Calculated properties

Q: What does HSE06 on r²SCAN geometries give for an In atom (with a share of the trapped electrons; neighbours O at 2.08, 2.11, 2.12 and 2.63 Å; nearest metal In at 2.68 Å; 3.21 Å from the defect) at interstitial H (charge -1; as a hydroxyl; nearest metals Ga at 2.5 Å, Zn at 2.7 Å, In at 3.0 Å, In at 3.2 Å and Zn at 3.6 Å) in amorphous InGaZnO4 (remark: such values missed their lab check, which had only other elements; a learned potential made the glass; metals trap two of the electrons, and in HSE06 such forms are almost never as stable as charge +1; includes a lasting rearrangement of the glass; the sign means little, as η is near 1)?
A: The quadrupole coupling constant C_Q of ¹¹⁵In is 226 MHz and the η (EFG) is 0.94.

Q: What does ωB97M-V//r²SCAN+rVV10 give for the reaction GeH4 → GeH3* + H* (with the H going to the surface's O) on non-crystalline Al2O3 with 7.2 surface OH groups per square nanometer (1.11 nm² cell) (remark: r2SCAN+rVV10 missed its lab check on barriers; includes a surface proton's move; one patch of a glass that a learned potential made; the slab has a lower form)?
A: The activation energy from the adsorbed state is 1.81 eV.

Task: estimate the r²SCAN + Boltzmann transport with a constant mean free path result for ScIr3B (space group Pm-3m) (r2SCAN structure) (remark: not checked against measurements).
Answer: orbital MR (B ⊥ I, Bλ = 100 T nm, three-axis average) 0.38 %, orbital MR (B ⊥ I, Bλ = 1000 T nm, three-axis average) 21 %, three-axis-averaged longitudinal orbital magnetoresistance at Bλ = 100 T·nm 0.33 % and three-axis-averaged longitudinal orbital magnetoresistance at Bλ = 1000 T·nm 18 %

Q: What does harmonic transition-state theory on RPBE//rev-vdW-DF2 give for CH2NH2(a) → CHNH2(a) + H(a) on the Mo(110) facet?
A: The decadic logarithm of the forward rate coefficient in s⁻¹ at 200 °C is 7.5, the decadic logarithm of the forward rate coefficient in s⁻¹ at 300 °C is 8.5, the decadic logarithm of the forward rate coefficient in s⁻¹ at 400 °C is 9.1 and the log₁₀(k_−1/s⁻¹), reverse step, per site with θ = 1 for each reacting adsorbate, T = 300 °C is 5.2.

Task: estimate the DFT (r2SCAN) result for (Li, Ti)-codoped w-GaN with Li on 12.5% and Ti on 25% of cation sites (stress-free, one quasi-random Ga30Ti12Li6N48 cell, single domain) (remark: the same calculation in r2SCAN+rVV10 missed its lab check).
Answer: piezoelectric strain coefficient d31 -2.8 pm/V and piezoelectric strain coefficient d15 -1.6 pm/V

Task: estimate the CCSD(T)//ωB97X-D3(BJ) result for the reaction Co(CO)(NO)(PH3)(g) + e⁻ → Co(NO)(PH3)⁺(g) + CO(g) + 2e⁻ (remark: not checked against measurements; some of this molecule's thresholds have a large triples correction; a ground state's spin is unsure).
Answer: thermochemical onset at 0 K 8.18 eV

Q: What does r²SCAN+rVV10 give for the reaction OctPO3H2 → C8H18O3P* + H* (by O-H scission, with the H going to the surface's N; OctPO3H2 = octylphosphonic acid) on pristine TiN(100) (1.78 nm² cell) (remark: not checked against measurements)?
A: The E(adsorbed products) − E(separated reactants) is -3.02 eV.

Q: What does r²SCAN-D4//ωB97X-D3(BJ) give for the gas-phase ion-pair dissociation e⁻ + InFBr → InF⁺ + Br⁻ + e⁻ (remark: not checked against measurements)?
A: The thermochemical onset at 0 K is 8.05 eV.

Task: estimate the r²SCAN+rVV10 result for the reaction AsH2C(CH3)3(g) → AsHC(CH3)3* + H* (dissociative adsorption; AsHC(CH3)3 goes to the Si atom and H to the Ge atom) at the two atoms of one dimer (bare Si and bare Ge) on otherwise hydrogen-covered silicon (001)-(2×1) surface (2.36 nm² cell).
Answer: ZPE shift of the forward reaction barrier, from the adsorbed state -0.08 eV, zero-point energy correction to the transition-state energy relative to the separated reactants -0.04 eV, zero-point correction to E_ads before reaction 0.03 eV and change in zero-point energy from the separated reactants to the product 0.02 eV

Q: What does r²SCAN+rVV10 give for the reaction O-Si(nPr)(OMe)2* + H2O → O-Si(nPr)(OH)(OMe)* + MeOH (co-reactant's ligand exchange; following O-H* + Si(nPr)(OMe)3 → O-Si(nPr)(OMe)2* + MeOH; the grafted Si is bonded to one O of the surface) on α-cristobalite SiO2(101) with 4.9 single silanols per nm² (1.63 nm² cell)?
A: The ZPE shift of the forward reaction barrier, from the adsorbed state is -0.11 eV, the zero-point energy correction to the transition-state energy relative to the separated reactants is 0.02 eV, the zero-point correction to E_ads before reaction is 0.13 eV and the zero-point energy correction to the reaction energy from the separated reactants to the separated products is 0.04 eV.

Q: What does hybrid DFT (HSE06) give for the point defect Au(Zr) in monoclinic O2Zr (space group P2_1/c)?
A: The most positive stable charge state is 1 e and the lowest stable charge state is -3 e.

Q: What does RPBE//rev-vdW-DF2 give for an adlayer of atomic H on Si/Ti-terminated C54-TiSi2(131) (axes a < b < c) (1.11 nm² cell) (remark: not checked against measurements; the surface itself rearranges)?
A: The average formation energy per adsorbed species at 21.7 per square nanometre, relative to H2 in the gas phase is 0.04 eV and the average formation energy per adsorbed species at 23.5 per square nanometre, relative to H2 in the gas phase is 0.09 eV.

Q: What does RPBE//rev-vdW-DF2 give for the reaction Rh(Cp)* → Rh(cyclo[CCHCHCHCH])* + H* on Al/Rh-terminated RhAl(110) (remark: this method puts whole depositions too far uphill)?
A: The ΔE of reaction with adsorbates at infinite separation is 1.01 eV.

Q: What does rev-vdW-DF2//r²SCAN+rVV10 give for the reaction [C6H6N]* + Ru(tmm)(CO)3 → [C6H6N]Ru(tmm)(CO)2* + CO (Ru(tmm)(CO)3 = tricarbonyl(trimethylenemethane)ruthenium) at a full inhibitor layer of aniline (bound by aniline + OH* → C6H6N* + H2O; 2.7 per nm²) on non-crystalline TiO2 with 4.1 surface OH groups per square nanometer (1.46 nm² cell) (remark: not checked against measurements; an unconfirmed saddle; one patch of a glass that a learned potential made)?
A: The apparent activation energy relative to the separated reactants is 1.18 eV and the activation energy from the adsorbed state is 1.98 eV.

Task: estimate the DFT (r2SCAN) result for layered hexagonal (held flat) ZnO with Cd on 25% of the cation sites (stress-free, one quasi-random Zn36Cd12O48 cell) (remark: the same calculation in HSE06 missed its lab check).
Answer: calculated energy gap (counting any defect levels) 0.99 eV

Q: What does HSE06 on r²SCAN+rVV10 geometries give for a free-standing (110) slab of tetragonal (P42/nmc) HfO2 with 6 cation layers (indexed on a 3.6 × 3.6 × 5.2 Å cell, with 1 H2O taken up on each face per 26 Å² cell) (remark: the same calculation in r2SCAN+rVV10 missed its lab check; it may have no barrier to the lower form; only metastable)?
A: The surface energy per unit area (mean of both faces, relative to the crystal and free H2O at 0 K) is 0.76 J/m2.

Task: estimate the optB88-vdW//rev-vdW-DF2 result for OH adlayer/β-Mo2N(001) (Mo/N-terminated) (1.08 nm² cell) (remark: not checked against measurements).
Answer: adsorbate formation energy averaged over the layer, 0.9 nm⁻², with chemical potentials set by H2O(g) and H2(g) -1.07 eV, adsorbate formation energy averaged over the layer, 3.7 nm⁻², with chemical potentials set by H2O(g) and H2(g) -1.28 eV, adsorbate formation energy averaged over the layer, 5.6 nm⁻², with chemical potentials set by H2O(g) and H2(g) -1.26 eV, adsorbate formation energy averaged over the layer, 7.4 nm⁻², with chemical potentials set by H2O(g) and H2(g) -1.24 eV, adsorbate formation energy averaged over the layer, 9.3 nm⁻², with chemical potentials set by H2O(g) and H2(g) -1.23 eV and adsorbate formation energy averaged over the layer, 11.1 nm⁻², with chemical potentials set by H2O(g) and H2(g) -1.18 eV

Task: estimate the transition-state theory with Eckart tunneling on ωB97M-V//ωB97X-D3(BJ) result for the abstraction PtF6(g) + CH3(g) → PtF5(g) + CH3F(g) (remark: not checked against measurements; spin-contaminated; part of the path wasn't followed, so the barrier may be higher; overstated, as the saddle lies below the reactants; the pair may be trapped as a complex; strong spin-orbit coupling is left out).
Answer: decadic logarithm of the fraction of reactive collisions in the infinite-pressure limit at 100 °C -0.6, decadic logarithm of the fraction of reactive collisions in the infinite-pressure limit at 200 °C -0.7, decadic logarithm of the fraction of reactive collisions in the infinite-pressure limit at 300 °C -0.7 and decadic logarithm of the fraction of reactive collisions in the infinite-pressure limit at 400 °C -0.7

Task: estimate the TASK on r²SCAN geometries result for heavily tellurium-doped InP (F-43m, 1.2×10²¹ dopant atoms/cm³ on 6.25% of the phosphorus sites) (periodic array of neutral dopants, at the undoped r2SCAN+rVV10 lattice, no spin-orbit coupling) (remark: the same calculation in HSE06 missed its lab check).
Answer: calculated change in E_g with doping (host-like valence edge to host-like conduction edge) -0.021 eV

Task: estimate the r²SCAN+rVV10 result for B1 MgO with 1 substitutional Be on the Mg sublattice per 16-formula-unit supercell ((001) film at +2% biaxial strain, space group Cm, pseudocubic axes a ≤ b) (remark: not checked against measurements; includes local shifts around the defects).
Answer: average Mg polar off-centering along a 0.022 angstrom, site-averaged Mg polar displacement δ_b 0.022 angstrom, mean Mg polar displacement along the c axis 0.015 angstrom and polarization P from ionic displacements and formal charges 12.4 μC cm⁻²

Q: What does r²SCAN+rVV10 give for the reaction Si-C + H2O → Si-OH + H-C of one molecule with one Si-C bond in hydrogenated amorphous silicon carbonitride (SiCN:H) with 21% H (modelled as Si46N32C26H28) (at one 1.9 Å bond picked as typical, with the attacked Si bonded to 2 N and 2 C, and the leaving C to 2 H and 2 Si at angles of 107°, 110° and 112° to the bond) (remark: the glass is a bond-switching model; this glass's gap and easiest reactions may be those of defects)?
A: The ΔE_ZPE at the TS (vs. free gas + empty glass) is 0.00 eV and the reaction-energy zero-point correction ΔZPE (free gas and pristine glass as reference) is 0.17 eV.

Q: What does HSE06 on r²SCAN geometries give for an O atom (bonded to 2 Ga and 2 Zn; 3.98 Å from the defect) at an O vacancy holding two H (charge +2; as one H on metal and a hydroxyl; the missing O was bonded to 1 In, 1 Ga and 2 Zn; nearest metals Ga at 1.7 Å, Zn at 2.1 Å, Zn at 2.3 Å, In at 2.8 Å and Ga at 3.5 Å) in amorphous In-Ga-Zn-O (In:Ga:Zn = 1:3:2) (remark: such values missed their lab check; a learned potential made the glass)?
A: The ¹⁷O quadrupole coupling constant (C_Q) is 1.29 MHz.

Q: What does r²SCAN-D4//ωB97X-D3(BJ) give for the gas-phase ion-pair formation e⁻ + NMe2Pr → CH2NMe2⁺ + C2H5⁻ + e⁻ (parent molecule: N,N-dimethylpropylamine) (remark: not checked against measurements)?
A: The thermochemical onset at 0 K is 9.09 eV.

Task: estimate the ωB97M-V/SMD//B3LYP-D4 result for the aqueous cleavage of the Si-N bond of Si(OH)2-NH in the ring Si(OH)2NH(SiH2NH) (a cluster model of silicon nitride) by H3PO4 (3 further explicit waters, etchant at 1 mol/L, associative path) (remark: this method missed its lab check; no saddle was found, so a constrained structure stands in for it).
Answer: relative electronic energy of TS1 (Si–O formation and 3 H transfers, separated reactants taken as zero) -57.9 kJ/mol

Task: estimate the a collision-limit estimate on PBE0-D3(BJ) result for the gas-phase reaction ZrCl3(iPr-amd) → ZrCl3 + iPr-amd (iPr-amd: N,N'-diisopropylacetamidinato) (remark: not checked against measurements).
Answer: log10(k∞,max/s⁻¹) at 200 °C -29.9, log10(k∞,max/s⁻¹) at 300 °C -21.2 and log10(k∞,max/s⁻¹) at 400 °C -15.1

Q: What does PBEsol ΔSCF on r²SCAN+rVV10 geometries give for a C atom (in C3H7Cl2Si; bonded to 2 H and 2 C) of the adsorbed product of the step N-H* + Si(nPr)Cl3 → N-Si(nPr)Cl2* + HCl on Si3N4(0001) (β phase, NH2: 6.0 nm⁻², NH: 6.0 nm⁻²) (coverage 0.67 per nm²) (remark: its lab check passed, but had no case like this; the product may have lower forms)?
A: The C 1s BE (vs. E_vac of the adsorbate-free surface, one-point calibration to experiment) is 289.10 eV.

Task: estimate the DFT (r2SCAN) result for Si diffusion by exchange with a vacancy in Re (space group P6_3/mmc) (on Re's site, paired with a vacancy of Re).
Answer: Q_Bader(Si), lowest-energy state -0.06 e, magnetic moment of Si in the lowest-energy state 0.0 μB, relaxation volume Ω_rel of the lowest-energy state -6.3 Å^3 and minimum Si-Re distance in the ground state 2.68 angstrom

Task: estimate the harmonic transition-state theory on RPBE//rev-vdW-DF2 result for the reaction CN* → C* + N* on Hf/N-terminated HfN(100) (remark: the program warned about an electronic state; a much lower path may exist).
Answer: decadic logarithm of the forward rate coefficient in s⁻¹ at 200 °C -26.4, decadic logarithm of the forward rate coefficient in s⁻¹ at 300 °C -19.7, decadic logarithm of the forward rate coefficient in s⁻¹ at 400 °C -15.0 and log₁₀(k_−1/s⁻¹), reverse step, per site with θ = 1 for each reacting adsorbate, T = 300 °C 3.5

Q: What does r²SCAN-D4//ωB97X-D3(BJ) give for the dissociative attachment of a free electron to ZrF(OH) (gas phase, products Zr(OH)⁻ and F) (remark: not checked against measurements; a ground state's spin is unsure)?
A: The thermochemical onset at 0 K is 6.26 eV.

Task: estimate the DFT (r2SCAN) result for the hcp Ru(0001) / 3.5 N atoms per nm² / hcp Ru(0001) junction (listed from the bottom up, close-packed rows parallel) (remark: an idealized interface).
Answer: Bader charge per area on the N (positive = electron loss) -3.9 e/nm²

Task: estimate the r²SCAN+rVV10 result for P42/nmc tetragonal HfO2, Al on 6.25% of cation sites, compensating O vacancies on 1.56% of O sites (clamped to the polar phase's (001) plane at +1% biaxial strain, in its own lowest orientation, one quasi-random Hf30Al2O63 cell) (remark: the tetragonal cell is distorted, and is tetragonal only on average).
Answer: density 9.957 g cm⁻³ and effective frequency of the polar phonons 249 cm⁻¹

Q: What does transition-state theory on r²SCAN+rVV10 give for the reaction Si-Si + H2 → Si-H + H-Si of one molecule with one Si-Si bond in hydrogenated amorphous silicon, with 10% H (modelled as H12Si108) (at one 2.34 Å bond picked for a low transition state, with the attacked Si bonded to 4 Si, and the leaving Si to 4 Si at angles of 93°, 104° and 139° to the bond) (remark: not checked against measurements; a learned potential made the glass; other bonds change too; the highest of 3 saddles; rough, as the saddle's unstable mode wasn't resolved; no tunnelling or back reaction)?
A: The log10(A/s⁻¹) at 25 °C (ZPE term included in A) is 13.3, the log10 of the rate constant in s⁻¹ from the pre-reaction complex at 400 °C is 7.8, the log10(A/s⁻¹) at 400 °C (ZPE term included in A) is 12.6, the log10 of the rate constant in s⁻¹ from the pre-reaction complex at 900 °C is 9.5 and the log10(A/s⁻¹) at 900 °C (ZPE term included in A) is 12.3.